P4/nmm LaOBr(001) on Fm-3m Pt(100) by r²SCAN+rVV10 (remark: an idealized interface; this method failed its lab check) -> inverse interface capacitance (electronic response only) -1.5 m²/F, ΔEOT (frozen ions) -0.5 angstrom